DFT results

* bare W(110), surface W atom (bonded to 10 W, and to C of the adsorbate; level with the adsorbate-free surface's top heavy atom; one of 2 alike) beside intact adsorbed benzene, coverage 0.88 per nm²: PBEsol ΔSCF on r2SCAN+rVV10 geometries (remark: its lab check passed, but had no case like this) BE(W 4f7/2) relative to the Fermi edge with single-line experimental calibration 31.18 eV, XPS chemical shift of W 4f7/2 from the substrate component -0.21 eV